DFT results

We ran r2SCAN+rVV10 on a shorted metal-ferroelectric-metal structure of Pca2_1 HfO2(001) with Ru(0001) as top and bottom electrodes (8 cation planes thick, hcp Ru strained to fit the film, abrupt single-domain model, polarization counted from cubic fluorite, planes counted from the interface that the polarization points away from) (remark: not checked against measurements; the electrode is strained by up to 6.4%) and found that its layer-projected DOS at the Fermi energy, cation layer 7 is 0.0065 per eV per cation and its layer-projected DOS at the Fermi energy, cation layer 8 is 0.15 per eV per cation. We ran PBEsol on Ni substituting for Si at the asymmetric 104° grain boundary (2 -3 5)/(-1 0 -1) in MnP-type NiSi (minimum-energy configuration among those tested, 1.58 antisite atoms/nm²) (remark: not checked against measurements; may depend on the cell's size) and found that its per-antisite average segregation energy relative to a bulk NiSi substitutional site (negative values favour segregation) is -1.93 eV. When bare TiN(100) following oxygen adsorption, 5.6 × 10¹⁴ cm⁻² O added (0.71 nm² supercell) is calculated with r2SCAN+rVV10 (remark: a rebuilt layer, which a real surface needn't reach), the Q_Bader (mean, before modification) of surface Ti that ends up bonded to 2 added O is 1.84 e, the ⟨q_Bader⟩ after modification, surface Ti coordinated by 2 added O is 2.14 e, the d_bb(Ti–N), mean over intact back bonds, before modification, surface Ti bonded to 2 added O is 2.118 Å and the average backbond length to N after the modification for surface Ti bound to 2 of the added O (intact backbonds only) is 1.914 Å. We ran LAK on r2SCAN geometries on an O vacancy (charge +1; the missing O was bonded to 2 In and 2 Zn; nearest metals In at 2.2 Å, Zn at 2.4 Å, In at 2.5 Å, Zn at 2.6 Å and Ga at 3.7 Å) in amorphous InGaZnO4 of low density (5.24 g/cm³) (remark: not checked against measurements; a learned potential made the glass; this form is never the stable one in HSE06) and found that its rms width of the whole ESR spectrum from In, Ga and H hyperfine coupling is 295.2 mT, its residual In, Ga and H hyperfine-induced ESR width without the dominant nucleus (SD of the full spectrum about its centre) is 177.4 mT and its spin participation ratio (as a fraction of a cell of about 170 atoms) is 0.052. When a Zn atom (neighbours O at 1.95, 1.96, 1.97 and 2.01 Å; H at 1.77 Å; nearest metal Zn at 2.92 Å; 1.77 Å from the defect) at interstitial H (charge 0; as H on metal; nearest metals Zn at 1.8 Å, Zn at 2.0 Å, In at 2.4 Å, Zn at 2.6 Å and In at 3.0 Å) in amorphous In-Ga-Zn oxide (In:Ga:Zn = 1:1:4) is calculated with r2SCAN (remark: a learned potential made the glass; the structure isn't a minimum in HSE06; this form is never the stable one in HSE06), the spin-up minus spin-down s-electron count in the atomic PAW sphere is -0.012 electrons, the p-electron spin moment of the atom within its PAW sphere is -0.010 electrons and the d-projected spin population within the atomic PAW sphere is 0.086 electrons. When the gas-phase reaction SiH3(NMe2) → SiH2 + HNMe2 is calculated with PBE0-D3(BJ) (remark: not checked against measurements; the saddle lies below the separated products), the Δ‡H at 298 K (one step) is 260.7 kJ/mol and the single-step entropy of activation, ΔS‡, at 298 K and 1 bar is 2 J/(mol K). We ran r2SCAN on a Nb_C center in cubic diamond (C) (most stable geometry for each charge state) and found that its algebraically smallest eigenvalue of P_ij, the elastic dipole tensor, in the 0 charge state (positive if the crystal expands) is 40.3 eV, its median of the three elastic dipole tensor eigenvalues for the defect with charge 0 (positive when the crystal tends to expand) is 40.3 eV and its largest principal value of the elastic dipole tensor in charge state 0 (positive for lattice expansion) is 50.3 eV. We ran PBE0-D3(BJ)/SMD//B3LYP-D4 on the aqueous cleavage of the Hf-O bond of Hf(OH)3-OHf(OH)3 (a cluster model of HfO2) by HF with H3O⁺ (3 further explicit waters, etchant at 1 mol/L, its parts already together, a path on which the metal first binds the new group) (remark: this method missed its lab check; includes the metal's uptake of water; the metal may hold too few waters; forms with a further bridge, which can be much lower, were left out) and found that its G(reactant complex) − G(separated reactants) at 25 °C is -132.7 kJ/mol, its free energy of the Hf–F bond-forming transition state TS1 relative to the isolated reactants at 25 °C is -83.8 kJ/mol, its ΔG of the intermediate vs. separated reactants (bond intact, new ligand other than H2O on the metal, 25 °C) is -168.0 kJ/mol, its G_rel(TS2) at 25 °C (Hf–O bond rupture, isolated reactants = 0) is -107.3 kJ/mol and its product-complex free energy at 25 °C, referenced to the free reactants is -149.8 kJ/mol. When the band of the umbrella of CH3 bonded to Si (2 modes per cell) at the reacting site after the step O-H* + SiMe2(NMe2)2 → O-SiMe2(NMe2)* + HNMe2 on hydroxyl-terminated α-Al2O3(0001) (15.3 μ-OH/nm²) (1.4 nm² surface cell) is calculated with rev-vdW-DF2 (remark: not checked against measurements; the product may have lower forms), the infrared band strength per cell for out-of-plane polarisation is 17 km/mol. We ran PBEsol on r2SCAN geometries on Ru impurity in MoC (P-6m2, hexagonal) (chemical potentials bounded by the elemental phases or spontaneous vacancy formation, competing compounds not considered) (remark: not checked against measurements) and found that its activation energy for interstitial diffusion at equilibrium under Mo-rich conditions, referenced to the most stable site is 9.30 eV and its activation energy for interstitial diffusion at equilibrium under C-rich conditions, referenced to the most stable site is 9.75 eV. When the reaction ZnCl2(NMe3)2* + 2 H* (on O) → Zn vacancy holding 2 H + ZnCl2(NMe3)2(g) at a top Zn atom (originally bonded to 3 O) on clean wurtzite ZnO(10-10) surface (1.34 nm² supercell) is calculated with ωB97M-V//r2SCAN+rVV10 (remark: not checked against measurements; a state may be metastable), the energy required for desorption of the etch product is 2.81 eV. When near-interface V_O in a HfO2/SiO2/Si(110) heterostructure (1.6 Å into the amorphous SiO2 from interface 2, the first interface of SiO2 with HfO2, at a site bonded to 2 Si) is calculated with HSE06 (remark: one site in one model; one charge is only metastable; not converged with the cell's size; this method missed its lab check), the ε(+1/0) − E_VBM, Si is -2.36 eV, the E_C − E_t (+1/0, Si) is 3.48 eV, the (+1/0) charge transition level above the VBM of amorphous SiO2 is 1.30 eV, the conduction band minimum of amorphous SiO2 minus the (+1/0) charge transition level is 6.17 eV, the (+1/0) charge transition level above the VBM of amorphous HfO2 is 0.50 eV and the conduction band minimum of amorphous HfO2 minus the (+1/0) charge transition level is 5.06 eV. When the dissociation of (CH3)3CNH* into (CH3)3CN* and H* on N-terminated ε-TaN(10-11) is calculated with optB88-vdW//rev-vdW-DF2 (remark: not checked against measurements), the reaction energy E_rxn, non-interacting separate adsorbates is -0.93 eV. When the V(O)H2 + H channel of gas-phase V(O)H3 dissociation is calculated with r2SCAN-D4//ωB97X-D3(BJ) (remark: not checked against measurements), the D_0 is 2.26 eV. When gaseous CFClBr2 (name: dibromochlorofluoromethane) is calculated with B2GP-PLYP-D3(BJ)//ωB97X-D3(BJ) (remark: not checked against measurements), the adiabatic ionization energy (rearranged cation) is 10.32 eV, the vertical EA is 0.16 eV, the adiabatic electron affinity (AEA) is 1.32 eV and the anion VDE is 2.81 eV. When the gas-phase dissociation RhCp(CO)(PH3) → Rh(CO)(PH3) + Cp is calculated with B2GP-PLYP-D3(BJ)//ωB97X-D3(BJ) (remark: not checked against measurements), the D_0 is 3.92 eV. We ran r2SCAN+rVV10 on a free-standing (001) slab of monoclinic (P21/c) HfO2 with 4 cation layers (each surface carrying 2 added H2O per 26 Å²) (remark: not checked against measurements) and found that its average nearest-neighbour bond length in cation plane 1 counted inwards from the surface (mean of upper and lower faces) is 2.131 Å and its average nearest-neighbour bond length in cation plane 2 counted inwards from the surface (mean of upper and lower faces) is 2.123 Å. We ran ωB97M-V//ωB97X-D3(BJ) on gaseous SeF6 (name: selenium hexafluoride) (remark: not checked against measurements; unsure, as CCSD(T) disagrees) and found that its vertical ionization potential is 15.58 eV, its vertical EA is 1.60 eV and its anion VDE is 4.58 eV. When an In atom (bonded to 5 O; 2.73 Å from the defect) at interstitial H (charge +1; as a hydroxyl; nearest metals Zn at 2.4 Å, In at 2.5 Å, Zn at 2.6 Å, In at 2.6 Å and In at 2.7 Å) in amorphous In-Zn-O with In:Zn = 1:1 is calculated with r2SCAN (remark: such values missed their lab check, which had only other elements; a learned potential made the glass), the ¹¹⁵In quadrupolar coupling constant C_Q is 178 MHz and the electric field gradient asymmetry parameter is 0.35. We ran ωB97X-D3(BJ) on gaseous InF2Br⁺ (doublet, cation of: bromodifluoroindium) and found that its harmonic wavenumber of normal mode 1 of 6 in order of increasing frequency is 47 1/cm, its harmonic wavenumber of normal mode 2 of 6 in order of increasing frequency is 125 1/cm, its harmonic wavenumber of normal mode 3 of 6 in order of increasing frequency is 129 1/cm, its harmonic wavenumber of normal mode 4 of 6 in order of increasing frequency is 174 1/cm, its harmonic wavenumber of normal mode 5 of 6 in order of increasing frequency is 640 1/cm and its harmonic wavenumber of normal mode 6 of 6 in order of increasing frequency is 740 1/cm. When a F_O center in B1 MgO (q = +1, n_def = 1 × 10²⁰ cm⁻³, no scattering by free carriers) is calculated with PBEsol (partly with r2SCAN force constants) + T-matrix and Boltzmann transport (remark: the same calculation in r2SCAN missed its lab check on dopants that give free carriers; the defect's scattering is probably a little low), the phonon thermal conductivity k_ph at 300 K for a Casimir length of 20 nm is 18.5 W/m·K, the phonon thermal conductivity k_ph at 300 K for a Casimir length of 100 nm is 30.1 W/m·K and the phonon thermal conductivity k_ph at 300 K for a Casimir length of 1000 nm is 40.7 W/m·K. When a Zn atom (neighbours O at 1.91, 1.93, 2.06 and 2.11 Å; nearest metal Zn at 2.74 Å; 3.86 Å from the defect) at an O vacancy (charge +2; the missing O was bonded to 1 Ga and 2 Zn; nearest metals Ga at 1.9 Å, Zn at 2.9 Å, Ga at 2.9 Å, Zn at 3.0 Å and Zn at 3.1 Å) in amorphous Ga-Zn-O with Ga:Zn = 2:1 is calculated with HSE06 on r2SCAN geometries (remark: such values missed their lab check; a learned potential made the glass), the zinc-67 quadrupolar coupling C_Q is -25.3 MHz and the electric field gradient asymmetry parameter is 0.41. When gaseous HfCl3 (name: hafnium trichloride) is calculated with ωB97X-D3(BJ), the zero-point energy is 0.086 eV. We ran HSE06 on a vacant O site with NH introduced, near the interface of amorphous SiO2 on amorphous InGaZnO4 (within non-crystalline InGaZnO4, 6.4 Å from interface no. 1) (remark: one site in one model; the glass itself may hold the carrier; the passivant doesn't stay bonded at the defect; includes a wider rearrangement of the stack; an unsure charge correction; this method missed its lab check) and found that its (+3/0) charge transition level above the VBM of amorphous InGaZnO4 is 1.85 eV. We ran r2SCAN on cleavage through a sheet of Mo on Al sites in the (111) plane of Al (Fm-3m) (3.63 Mo per nm² or 1 per 4 primitive cells of the plane, neutral cell, cut between atomic planes 2.30 Å apart) (remark: not checked against measurements) and found that its change in rigid work of separation per Mo atom relative to the pure crystal is 0.65 eV, its maximum traction under rigid separation is 16.4 GPa and its relative change in peak traction with respect to the pure crystal is 20.6 %. When an In atom (bonded to 6 O; 3.24 Å from the defect) at interstitial H (charge +1; as a hydroxyl; nearest metals In at 2.7 Å, Ga at 2.7 Å, In at 2.8 Å, In at 2.8 Å and Ga at 3.2 Å) in amorphous multicomponent oxide with In, Ga and Zn cations in a mole ratio of 4:2:3 is calculated with r2SCAN (remark: such values missed their lab check, which had only other elements; a learned potential made the glass), the ¹¹⁵In quadrupolar coupling constant C_Q is -308 MHz and the electric field gradient asymmetry parameter is 0.13. We ran rev-vdW-DF2 on *PF3 → *PF2 + *F on the Al/Co-terminated CoAl(110) facet (remark: not checked against measurements) and found that its reaction energy E_rxn, non-interacting separate adsorbates is -0.43 eV. When the gas-phase reaction Y(NMe2)3 → YH(NMe2)2 + MeN=CH2 is calculated with CCSD(T)//PBE0-D3(BJ) (remark: not checked against measurements; the saddle lies below the separated products), the Δ‡H at 298 K (one step) is 100.7 kJ/mol. When the gas-phase dissociative ionization e⁻ + InMe2(AsH3) → InMe(AsH3) + CH3⁺ + 2 e⁻ is calculated with B2GP-PLYP-D3(BJ)//ωB97X-D3(BJ) (remark: not checked against measurements), the thermochemical threshold E_th(0 K) is 10.82 eV. We ran HSEsol on a Ga_Si center in α-quartz SiO2 (P3221, trigonal) (most stable geometry for each charge state) (remark: not checked against measurements) and found that its lowest principal value of the defect elastic dipole, q = -1, Fermi energy at the valence-band maximum (expansion positive) is 0.4 eV, its second-largest principal value of the elastic dipole tensor P_ij at q = -1 with the Fermi level at the valence band edge (positive sign for expansion) is 0.8 eV and its maximum principal elastic dipole, charge -1, E_F − E_VBM = 0 (positive for expansion) is 4.5 eV. We ran harmonic transition-state theory on rev-vdW-DF2 on CH3NC(CH3)N(ads) → CH3NC(CH2)N(ads) + H(ads) on Al-terminated RuAl(100) (remark: this method missed its lab check on barriers) and found that its log10 k_b (s⁻¹ per site, unit coverages) at 300 °C is 1.6. We ran r2SCAN with HSE06 band edges on a Ta_Nb center in zeta-Nb2O5 (under the most favourable growth conditions for the dopant, Δμ_Ta = -2.84 eV and Δμ_Nb = -2.13 eV relative to the elemental phases) (remark: not checked against measurements) and found that its formation energy in the 0 charge state with the Fermi level at the valence band maximum is 0.01 eV and its formation energy (E_F = E_g/2) is 0.01 eV.